Computed values

KTl2TaO4 (Cm)
functional: optB86b-vdW
electron band mass: 0.74 m_e